Calculated properties

formula  space group  functional  result
monoclinic Sc4GaAlN6  C2/m  MACE-MPA-0+D3(BJ) (machine-learned potential)  volume 10 Å³ per atom
rhombohedral ordered MgAl0.5In1.5S4  R-3m  PET-OMAD-S (machine-learned potential)  formation energy -0.9 eV per atom